First-principles data

Calculations on C22H18N4O2S2 (space group No. 2) with r2SCAN+rVV10 yield a number of 2p electrons per carbon atom in filled states of 2.7, an occupied C 2p band center relative to the valence band maximum of -4.99 eV, a number of 1s electrons per hydrogen atom in filled states of 0.7, an occupied H 1s band center relative to the valence band maximum of -6.22 eV, a number of 2p electrons per oxygen atom in filled states of 4.6 and an occupied O 2p band center relative to the valence band maximum of -3.94 eV.
Calculations on HfTa8Nb2 (space group No. 12) with DFT-r2SCAN yield a number of 5d electrons per hafnium atom in filled states of 3.1, an occupied Hf 5d band center relative to the Fermi level of -1.65 eV, a number of 5d electrons per tantalum atom in filled states of 4.0, an occupied Ta 5d band center relative to the Fermi level of -1.68 eV, a number of 4d electrons per niobium atom in filled states of 4.3 and an occupied Nb 4d band center relative to the Fermi level of -1.73 eV.
Calculations on Pd4Pt3Au2 (space group No. 12) with DFT-r2SCAN yield a number of 4d electrons per palladium atom in filled states of 9.3, an occupied Pd 4d band center relative to the Fermi level of -2.53 eV, a number of 5d electrons per platinum atom in filled states of 9.0, an occupied Pt 5d band center relative to the Fermi level of -2.74 eV, a number of 5d electrons per gold atom in filled states of 9.7 and an occupied Au 5d band center relative to the Fermi level of -4.23 eV.
Calculations on MoSe6ICl6 (space group No. 2) with r2SCAN+U+rVV10 yield a number of 4d electrons per molybdenum atom in filled states of 4.4, a number of 4p electrons per selenium atom in filled states of 3.9, an occupied Se 4p band center relative to the valence band maximum of -2.95 eV, a number of 5p electrons per iodine atom in filled states of 4.9, an occupied I 5p band center relative to the valence band maximum of -1.82 eV and a number of 3p electrons per chlorine atom in filled states of 5.3.
With DFT-r2SCAN, we obtain for Sc4Ni2RhCu (space group No. 166) a number of 3d electrons per copper atom in filled states of 9.7 and an occupied Cu 3d band center relative to the Fermi level of -3.45 eV.
Calculations on Y5ZrAs6 (space group No. 12) with DFT-r2SCAN yield a number of 4d electrons per yttrium atom in filled states of 2.0, a number of 4d electrons per zirconium atom in filled states of 2.8, a number of 4s electrons per arsenic atom in filled states of 1.5, an occupied As 4s band center relative to the Fermi level of -11.02 eV, a number of 4p electrons per arsenic atom in filled states of 3.9 and an occupied As 4p band center relative to the Fermi level of -2.96 eV.
With DFT-r2SCAN, we obtain for Hf3Ni3Bi4 (space group No. 220) a number of 6p electrons per bismuth atom in filled states of 3.6 and an occupied Bi 6p band center relative to the valence band maximum of -3.38 eV.
With r2SCAN+rVV10, we obtain for Tl3Se2S (space group No. 71) a number of 6s electrons per thallium atom in filled states of 1.6, an occupied Tl 6s band center relative to the Fermi level of -5.38 eV, a number of 6p electrons per thallium atom in filled states of 1.3, a number of 4p electrons per selenium atom in filled states of 4.4, an occupied Se 4p band center relative to the Fermi level of -2.86 eV and a number of 3p electrons per sulfur atom in filled states of 4.5.
With DFT-r2SCAN, we obtain for La2RhGa4Sn2 (space group I4/mmm) a number of 4s electrons per gallium atom in filled states of 1.2, an occupied Ga 4s band center relative to the Fermi level of -6.26 eV, a number of 4p electrons per gallium atom in filled states of 1.9, an occupied Ga 4p band center relative to the Fermi level of -3.15 eV, a number of 5s electrons per tin atom in filled states of 1.2 and an occupied Sn 5s band center relative to the Fermi level of -7.75 eV.
Calculations on Eu8In3 (space group P-1) with DFT-r2SCAN yield a number of 5p electrons per indium atom in filled states of 2.4 and an occupied In 5p band center relative to the Fermi level of -0.98 eV.
With r2SCAN+rVV10, we obtain for C16H13BrO2 (space group P21) a number of 4p electrons per bromine atom in filled states of 5.0 and an occupied Br 4p band center relative to the valence band maximum of -2.77 eV.
Calculations on Ti2FeNiIr2Ga2 (space group P-4m2) with DFT-r2SCAN yield a number of 3d electrons per titanium atom in filled states of 2.9, an occupied Ti 3d band center relative to the Fermi level of -2.73 eV, a number of 3d electrons per iron atom in filled states of 6.9, an occupied Fe 3d band center relative to the Fermi level of -1.93 eV, a number of 3d electrons per nickel atom in filled states of 8.9 and an occupied Ni 3d band center relative to the Fermi level of -2.15 eV.